According to GGA-PBEsol, sodium lithium telluride (Na3LiTe2) (space group P-4m2) has a compression modulus of 22 GPa.